Q: What does HSE12 give for Zn8Ge (I4/mmm)?
A: The calculated band-gap energy is 0.0 eV.